Computed values

Formula  Space group  Method  Atomic volume [A^3/atom]
GaAlAsSb  Pmm2  PET-OMAD-S (machine-learned potential)  26